Task: estimate the r2SCAN meta-GGA result for Bi2Ni3S2 (Imma) (non-spin-polarized).
Answer: formation enthalpy -0.3 eV/atom

Q: What does r²SCAN+U give for CoFe4O8 (R3m)?
A: The formation enthalpy is -1.4 eV/atom.

Experimentally, NaVO3 (monoclinic, C2/c) has a formation enthalpy of -1191.6 kJ/mol (298 K).
Task: estimate the r2SCAN meta-GGA result for sodium metavanadate (P21/m) (non-spin-polarized).
Answer: formation enthalpy -2.5 eV/atom

Q: What does r²SCAN+rVV10 give for Ba5F10H2Se3 (P1)?
A: The formation enthalpy is -3.1 eV/atom.

Q: What does r²SCAN+rVV10 give for MgBrF (Pmmn)?
A: The formation enthalpy is -2.7 eV/atom.

Q: What does r2SCAN meta-GGA give for Mn2O4Sr (Cmmm)?
A: The formation enthalpy is -2.3 eV/atom.

Q: What does PBE0 give for BeF6HgRb2 (Fm-3m)?
A: The formation enthalpy is -2.5 eV/atom.

Task: estimate the r2SCAN meta-GGA result for AsCuMg (F-43m).
Answer: formation enthalpy -0.4 eV/atom

Task: estimate the r²SCANh result for BeN2Ti (C2/m).
Answer: formation enthalpy -1.4 eV/atom

Q: What does r²SCAN+rVV10 give for CsNaP2Pt (Cmcm)?
A: The formation enthalpy is -0.6 eV/atom.

Task: estimate the r2SCAN meta-GGA result for AlCr3O8Zn2 (R-3m).
Answer: formation enthalpy -2.4 eV/atom

Task: estimate the DFT (PBEsol) result for PPtTh (P-6m2).
Answer: formation enthalpy -1.4 eV/atom

Task: estimate the r²SCAN+rVV10 result for KAgTe (P4/nmm).
Answer: formation enthalpy -0.7 eV/atom

Q: What does r2SCAN meta-GGA give for Co3S5Se (Pmn21)?
A: The formation enthalpy is -0.4 eV/atom.

Q: What does DFT (PBE) give for K6Te5 (C2/m)?
A: The formation enthalpy is -0.9 eV/atom.

Task: estimate the r2SCAN meta-GGA result for CdNa2Se2 (P3m1).
Answer: formation enthalpy -1.1 eV/atom